Calculated properties

cubic perovskite SrTiO3, initialized in Pm-3m symmetry / PBEsol / compression modulus: 185 GPa [experiment: bulk modulus = 183 GPa (cubic, polycrystal, 293 K, isotropic average from single-crystal data)]
CaZnAsI (R3m) / PBE / compression modulus: 20 GPa
SrCoCO2 (P4/mmm, tetragonal) / CHGNet 0.3.0 (machine-learned potential) / compression modulus: 147 GPa
Mg2SnSiO6 (R3, rhombohedral) / SevenNet-0+D3(BJ) (machine-learned potential) / compression modulus: 165 GPa
GaAl2As2Sb (Imm2, orthorhombic) / MACE-MPA-0+D3(BJ) (machine-learned potential) / compression modulus: 73 GPa
2H-Ag, initial structure: hcp / EAM (force field) / compression modulus: 103 GPa [experiment: Ag (phase not stated): bulk modulus = 107.7 GPa (100 K)]
antiperovskite Sr3PbO (Pm-3m, cubic) / PBE / compression modulus: 39 GPa
Ta4HfNbC2N4 (P3m1) / MACE-MPA-0 (machine-learned potential) / compression modulus: 312 GPa